Simulation summary

Ti2W3N5 [P-6m2] by MS-PBEl (remark: doubtful: it includes the strain energy of another functional's geometry) => formation energy -0.69 eV/atom
Ba4PoTe3 [Pm-3m], under biaxial strain of +0.8% in the (001) plane by r²SCAN => volume 45.3 Å³/atom